DFT results

1. H2 S3 Y3 in #139: r²SCAN+rVV10, for the best-conducting or the mean polarisation energy of the lowest plasmon for the best-conducting or the mean polarisation 18.23 eV
2. Al1 Ca1 Li1 Sb2 in #156, temperature: 300, grain: 50: Boltzmann equation in PET-MAD, on a structure that the potential relaxed and DFT didn't mean lattice thermal conductivity at 300 K by the Boltzmann equation in a learned potential 5.52 W/(m K), lattice thermal conductivity in its best direction at 300 K by the Boltzmann equation in a learned potential 6.15 W/(m K), lattice thermal conductivity in its worst direction at 300 K by the Boltzmann equation in a learned potential 4.26 W/(m K), ratio of the best direction's lattice thermal conductivity to the worst's at 300 K by the Boltzmann equation in a learned potential 1.44, mean lattice thermal conductivity with one isotope of each element at 300 K by the Boltzmann equation in a learned potential 5.60 W/(m K), mean width of the phonons, as a share of their frequency, at 300 K by the Boltzmann equation in a learned potential 1.1 %
3. Ga1 In1 Lu1 Mg1 in #47: r2SCAN resistivity at 300 K 10.2 μΩ cm
4. I2 La1 Li1 in #166: r²SCAN+rVV10 volume 29.4 Å³ per atom
5. Bi1 Pt2 Te1 in #166: r²SCAN+rVV10 density 12.61 g/cm³, cohesive energy 4.47 eV/atom, states at Fermi level 0.37 per eV per atom
6. BiHg2F5 in Pmc21: r2SCAN energy above competing phases 46 meV/atom
7. As2 O6 Ru1 in #162, temperature: 300: Boltzmann equation in r²SCAN mean lattice thermal conductivity in r2SCAN at 300 K 32.9 W/(m K), lattice thermal conductivity in its worst direction at 300 K by the Boltzmann equation in r2SCAN 28.38 W/(m K), ratio of the best direction's lattice thermal conductivity to the worst's at 300 K by the Boltzmann equation in r2SCAN 1.24, mean width of the phonons, as a share of their frequency, at 300 K by the Boltzmann equation in r2SCAN 0.6 %, share of the lattice thermal conductivity that is tunnelling between modes at 300 K by the Boltzmann equation in r2SCAN 1 %
8. Hf1 Pt1 Sn1 in #216: r2SCAN electronic permittivity 14.74, lowest optical vibration at Γ 153 cm⁻¹, top vibration frequency 187 cm⁻¹
9. Al2 C2 Y1 in #164: phonons alone in PBEsol, at 300 K mean free path of electrons at 300 K 13.5 nm
10. Hg4 Li3 in #220: r²SCAN+rVV10 net magnetic moment 0.00 μB per atom
11. Cu2 O1 in #224: r2SCAN mean lattice thermal conductivity with one isotope of each element at 300 K by the Boltzmann equation in r2SCAN 3.88 W/(m K), share of the heat-carrying phonons' scattering that is by four-phonon collisions at 300 K by the Boltzmann equation in r2SCAN 27 %
12. O6 Sc2 W1 in #19: an optimally tuned hybrid (PBE-based, with a spin-orbit correction) theoretical excess of the least direct gap over the band gap, by the optimally tuned hybrid 0.06 eV
13. Br4 Ga2 Hg1 Te2 in #10: r²SCAN+rVV10 density 5.09 g/cm³, energy above competing phases 45 meV/atom, cohesive energy 2.60 eV/atom
14. RbNaHfF6 in Pna21: r2SCAN electronic permittivity 1.96, lowest optical vibration at Γ 36 cm⁻¹, highest vibration at Γ, with the longitudinal shift 593 cm⁻¹
15. NaAg6Te4 in I4/mmm: r²SCAN+rVV10 formation energy -0.18 eV per atom
16. F1 O2 Sb1 in #9: HSE06 theoretical band gap 3.31 eV